Simulation summary

Calculations on the point defect V_Sn^× (site 5 of 5) in SiSn (Cm, No. 8) (calculated in a cell of 30 atoms) with PBEsol yield a mean outward relaxation of the nearest neighbours around the defect of -0.802 Å and a largest displacement magnitude among host-lattice atoms of 2.588 Å.

With PBEsol, we obtain for the point defect Ta_Nb^× in TaNbC2 (P3m1, No. 156) (calculated in a cell of 36 atoms) a mean outward relaxation of the nearest neighbours around the defect of -0.007 Å and a largest displacement magnitude among host-lattice atoms of 0.007 Å.

Calculations on the point defect V_B^× in GaBP2 (P3m1, No. 156) (calculated in a cell of 36 atoms) with PBEsol yield a mean outward relaxation of the nearest neighbours around the defect of -0.315 Å and a largest displacement magnitude among host-lattice atoms of 1.771 Å.

With r²SCAN, we obtain for the point defect Au_Cu^× in L12 Cu3Au (calculated in a cell of 32 atoms) a mean outward relaxation of the nearest neighbours around the defect of 0.057 Å and a largest displacement magnitude among host-lattice atoms of 0.082 Å.

With PBEsol, we obtain for the point defect W_Al^× in W2AlN (P6_3/mmc, No. 194) (calculated in a cell of 32 atoms) a mean outward relaxation of the nearest neighbours around the defect of 0.002 Å and a largest displacement magnitude among host-lattice atoms of 0.057 Å.

With r²SCAN, we obtain for the point defect V_La^× in α-ThSi2-type lanthanum disilicide (calculated in a cell of 30 atoms) a mean outward relaxation of the nearest neighbours around the defect of -0.030 Å and a largest displacement magnitude among host-lattice atoms of 0.063 Å.

Calculations on the point defect V_Al^× in AlIn3O6 (R3, No. 146) (calculated in a cell of 40 atoms) with PBE yield a mean outward relaxation of the nearest neighbours around the defect of 0.233 Å and a largest displacement magnitude among host-lattice atoms of 0.267 Å.

With PBE, we obtain for a neutral Al-on-Sb antisite in Al2AsSb (R3m) (28-atom cell) a mean outward relaxation of the nearest neighbours around the defect of -0.095 Å and a largest displacement magnitude among host-lattice atoms of 0.175 Å.